Within PBEsol on HSE06 geometries, a substitutional phosphorus impurity at the oxygen site (P_O) in monoclinic hafnium dioxide [P2_1/c] (charge +2, spin 1/2, on the O site with 3 Hf at a mean 2.08 Å, about C1 symmetry, nucleus: P with 1 O at 1.69 Å and 3 Hf at 2.50 to 2.82 Å, part of the defect and with the most spin) (remark: this charge is never the stable one) is found to have a site spin magnetisation (Voronoi-cell integration) of 0.513 electrons.
H2 adsorbed on AlN(0001) terminated by 75% Al-NH2 and 25% Al-NH3, following the surface step N-H(s) + MoOCl4 → N-MoOCl3(s) + HCl (lateral cell area: 1.00 nm²) was studied in rev-vdW-DF2//r2SCAN+rVV10 (remark: not checked against measurements; the polar slab has an unscreened field; the precursor's own reaction is doubtful; the reference surface relaxed to a lower form), where its molecular E_ads, negative for exothermic adsorption equals -0.07 eV.
Within r2SCAN with HSE06 band edges, a substitutional lithium impurity at the yttrium site (Li_Y) in cubic yttrium(III) oxide (substitutional site 8a, coordination number 6 with O ligands, mean bond length at the site 2.28 Å) (remark: the host's gap may be too narrow; the carriers probably lie mostly on the host's atoms) is found to have a (+2/+1) charge transition level above the VBM of 0.92 eV and a (+2/+1) charge transition level below the CBM of 4.73 eV.
A C atom (in C8H13Pt; bonded to H, 2 C and Pt; one of 4 alike) of reacted Pt(MeCp)Me3 (split into C8H13Pt (on Si) and CH3 (on Si)) on clean NiSi(010) surface (indexed in Pnma with b as the shortest axis) (0.89 nm⁻² coverage) was studied in r2SCAN on r2SCAN+rVV10 geometries (remark: the thin slab distorts; the surface is metastable, as it has a lower form; other products may be lower; the hole is probably overscreened in this small cell; a charge-transfer final state, so the main line may lie higher), where its Bader charge of C with the core hole (hole charge included) equals -1.22 e and its Bader electrons gained by the adsorbate upon core-hole creation (overestimates the charge transfer) equals 0.59.
the gas-phase reaction Bi(NEtMe)3 → Bi(NHMe)(NEtMe)2 + C2H4 was studied in transition-state theory on ωB97M(2)//PBE0-D3(BJ) (remark: not checked against measurements), where its log10 k∞ (s⁻¹) at 200 °C equals -15.4, its log10 k∞ (s⁻¹) at 300 °C equals -10.4 and its log10 k∞ (s⁻¹) at 400 °C equals -6.9.
Within r2SCAN+rVV10, the etch step (*NH)2(*O)Si(OH) + HF(g) + NH3(g) → (*NH)(*O)SiF(OH) + *NH2 + NH3(g) (HF breaking the Si-N back bond, with NH3 as the proton's relay) on amorphous Si2N2O with NH2, OH and NH surface densities of 1.7, 3.4 and 3.4 nm⁻², respectively (at the silicon atom that originally has 1.62 and 1.66 Å Si-O bonds and 1.70 and 1.73 Å Si-N bonds, losing the 1.73 Å bond, 1.18 nm² per cell) (remark: its edge-sharing tetrahedra may be unusually reactive; one patch of a glass that a learned potential made; one site of one small amorphous model; the surface is metastable, as it has a lower form) is found to have a product Si-F bond length (new bond) of 1.60 Å and a product N-H bond length (new bond) of 1.01 Å.
the bond scission of adsorbed CH3CHNCH3 that gives CH3CNCH3* and H* on copper (111) was studied in RPBE//rev-vdW-DF2 (remark: not checked against measurements), where its reaction energy with each species adsorbed separately equals 0.54 eV.
An O atom (neighbours Ga at 1.88 Å (which has 5 O), Ga at 2.02 Å (5 O), In at 2.20 Å (6 O), In at 2.23 Å (5 O)) in a-InGaO (In:Ga = 1:1) (sample 2, generated by quenching, no defect introduced) was studied in r2SCAN ΔSCF (remark: not checked against measurements; a learned potential made the glass), where its O 1s binding energy relative to the average for oxygen in the defect-free film equals 0.20 eV.
Randomly distributed Al_Ta substitutional defects in elemental tantalum [Im-3m] (3.0 defects per 100 lattice sites) was studied in PBEsol, where its Fermi-level DOS per atom equals 1.2 states/(eV atom).
Within r²SCAN, an H atom (no metal; nearest O at 2.12 and 2.59 Å) with the most spin in its sphere at interstitial H (charge 0; as unbonded H; nearest metals Ga at 2.2 Å, Ga at 2.9 Å, Ga at 3.0 Å, Ga at 3.1 Å and Ga at 3.1 Å) in a-InGaO (In:Ga = 1:5) (remark: a learned potential made the glass; this form is never the stable one in HSE06) is found to have a l = 0 component of the spin population in the atom's PAW augmentation sphere of 0.325 electrons.
A substitutional arsenic impurity at the sulfur site (As_S) in 2H-molybdenum(IV) sulfide (Δμ_i = 0 for all elements, relative to the elemental phases) was studied in rev-vdW-DF2 with HSE06 band edges (remark: not checked against measurements), where its defect formation enthalpy with the Fermi energy at midgap equals 1.27 eV and its favored charge state for the Fermi level at the gap center equals -1 e.
Within optB88-vdW//rev-vdW-DF2, the reaction OH* → H* + O* on Al-terminated θ-CuAl2(001) (remark: not checked against measurements) is found to have a reaction energy with each species adsorbed separately of -0.86 eV.
Within scalar-relativistic LDA, an isolated system of one neutral manganese atom and one neutral zinc atom (collision treated classically, repulsive wall only, lowest state found, as a function of relative translational energy) (remark: not checked against measurements) is found to have a diffusion cross-section Q⁽¹⁾ at E = 100 eV of 3.42 Å², a diffusion cross-section Q⁽¹⁾ at E = 300 eV of 2.07 Å², a diffusion cross-section Q⁽¹⁾ at E = 1000 eV of 1.08 Å² and a diffusion cross-section Q⁽¹⁾ at E = 3000 eV of 0.568 Å².
A substitutional aluminum impurity at the silicon site neighboring a substitutional boron impurity at the silicon site (Al_Si–B_Si) in quartz (silicon(IV) oxide) [P3_221] (charge -1, spin 1/2, about C1 symmetry, nucleus: O with 1 B at 1.53 Å and 1 Al at 1.84 Å, with the most spin) was studied in PBEsol on HSE06 geometries (remark: HSE06, which gave the structure, may spread the hole too far), where its isotropic ¹⁷O HFCC equals -26.7 MHz, its ¹⁷O dipolar hyperfine coupling T (A∥ = a_iso + 2T) equals -100 MHz, its ¹⁷O nuclear quadrupole coupling e²Qq/h equals -9.76 MHz and its site spin magnetisation (Voronoi-cell integration) equals 0.666 electrons.
the first intermediate in the aqueous cleavage of the Si-Ge bond of SiH2(GeH3)-GeH3 (a cluster model of SiGe) by HF with acetic acid (3 further explicit waters, etchant at 1 mol/L, its parts already together, associative path; at this point: adduct) was studied in B3LYP-D4/C-PCM, where its Si–Ge distance to the leaving group equals 2.539 Å, its d(Si–F) of the new bond equals 1.866 Å and its ∠(new ligand–central atom–leaving group) equals 177 degrees.
Interstitial ruthenium (Ru_i) diffusion in molybdenum monocarbide [P-6m2] was studied in RPBE on r2SCAN geometries (remark: not checked against measurements), where its E_m in the (001) plane equals 0.99 eV, its upper-bound activation energy for migration in three dimensions equals 2.87 eV and its formation energy of the highest transition state for Ru migration, referenced to bulk Ru equals 9.75 eV.
The reaction AlEt3 → C6H14Al* + H* (by C-H scission; AlEt3 = triethylaluminium) at a full inhibitor layer of butanethiol (bound by BuSH → C4H9S* + ½ H2; 5.9 per nm²) on clean molybdenum (110) surface (surface cell area 1.54 nm², p = 10 Pa) was studied in transition-state theory on rev-vdW-DF2//r2SCAN+rVV10 (remark: not checked against measurements; a structure isn't fully relaxed; from a constrained structure, not a true saddle; the inhibitors move aside, over an unknown barrier; with estimated vibrations), where its activation energy for reaction out of the adsorbed state from the Arrhenius equation at 250 °C equals 3.07 eV, its log10(k/s⁻¹) from the adsorbed state at 250 °C equals -18.9 and its log10 γ (γ = reaction probability per collision) at 250 °C equals -32.8.
Within ωB97M-V//ωB97X-D3(BJ), the gas-phase dissociation Ru(Me-amd)2(CO) → Ru(Me-amd)2 + CO (Me-amd: N,N'-dimethylacetamidinato) (remark: not checked against measurements; far from the other functionals) is found to have a bond dissociation energy at 0 K of 1.46 eV.
Within r²SCAN, the N2 interstitial in amorphous InGaZnO4 (adjacent to a void, where the charge 0 state is an N2 molecule with one N bound to In (2.54 Å) and one bound to no metal, Fermi energy at the conduction band edge, relative to gaseous N2) (remark: a learned potential made the glass; not checked against measurements; without dispersion; one site in one model) is found to have a formation energy in charge state 0 of 1.19 eV.
The reaction HfCp(NMe2)3 → C11H22HfN3* + H* (by C-H scission; HfCp(NMe2)3 = (cyclopentadienyl)tris(dimethylamido)hafnium) at a full inhibitor layer of trimethoxy(propyl)silane (bound by Si(nPr)(OMe)3 → SiC6H15O3* + ½ H2; 1.9 per nm²) on bare Ru(0001) (1.57 nm² cell, gas at 10 Pa) was studied in transition-state theory on rev-vdW-DF2//r2SCAN+rVV10 (remark: not checked against measurements; an unconfirmed saddle; the inhibitors move aside, over an unknown barrier; with estimated vibrations), where its activation energy for reaction out of the adsorbed state from the Arrhenius equation at 250 °C equals 1.66 eV, its log10(k/s⁻¹) from the adsorbed state at 250 °C equals -7.7, its log10(k_−1/s⁻¹) for the reverse step at 250 °C equals 8.3 and its log10 γ (γ = reaction probability per collision) at 250 °C equals -21.5.
the reaction IrCp(CO)* → Ir(Cp)* + CO* on Ir(211) was studied in r2SCAN+rVV10//rev-vdW-DF2 (remark: the same calculation in rev-vdW-DF2 missed its lab check), where its E_TS − E_IS, with the adsorbed reactant as initial state equals 0.57 eV.
AlF2I(ads) → AlF2(ads) + I(ads) on Al-terminated Al3Ta(110) was studied in harmonic transition-state theory on rev-vdW-DF2 (remark: this method missed its lab check on barriers), where its log10 k_f(200 °C) in s⁻¹ equals 7.0, its log10 k_f(300 °C) in s⁻¹ equals 8.1, its log10 k_f(400 °C) in s⁻¹ equals 8.8, its 300 °C reverse rate constant per site at unit coverages, log10(k/s⁻¹) equals 11.8 and its log10 of the reactive uptake coefficient per gas-surface collision at T = 300 °C equals 0.0.
Within a collision-limit estimate on r2SCAN-D4//PBE0-D3(BJ), the gas-phase reaction TiF4(PMe3) → TiF4 + PMe3 (remark: not checked against measurements) is found to have a log10 of an upper bound on the high-pressure rate constant in s⁻¹ at 200 °C of 10.3, a log10 of an upper bound on the high-pressure rate constant in s⁻¹ at 300 °C of 11.6 and a log10 of an upper bound on the high-pressure rate constant in s⁻¹ at 400 °C of 12.5.
Within HSE06 on r2SCAN+rVV10 geometries, wurtzite AlN alloyed with Zn and Si at 8.33% and 8.33% of the cation sites, respectively ((0001) epitaxial film, biaxial strain of +2%, alloy modelled by one Al40Zn4Si4N48 SQS, spatially uniform P reversal passing through hexagonal BN-like layers) (remark: not checked against measurements) is found to have a transition-state energy for polarization switching, relative to the initial polar state of 314.4 meV per formula unit.